Calculated properties

* a Si dangling bond (backed by two N and one O) with added F near the interface of Si2N2O on Si(001), 3.4 Å into the amorphous Si2N2O from interface 2: HISS (remark: one site in one model; the site was built around H, so may be tight; a lower structure may be missing; not checked against measurements) energy of passivation with F$_{2}$ molecules as the source or sink of atoms (E$_{F}$ midway between the Si VBM and CBM, negative if exothermic) -4.11 eV, passivation energy with HF, releasing 1/2 H$_{2}$ (negative if exothermic, Fermi level at Si midgap) -1.07 eV
* the gas-phase reaction ZrBr(NMe2)3 → Zr(NMe2)3 + Br: a collision-limit estimate on ωB97M-V//PBE0-D3(BJ) (remark: not checked against measurements) log10 of the upper limit to the high-pressure-limit rate constant (s⁻¹) at 200 °C -33.7, log10 of the upper limit to the high-pressure-limit rate constant (s⁻¹) at 300 °C -24.8, log10 of the upper limit to the high-pressure-limit rate constant (s⁻¹) at 400 °C -18.6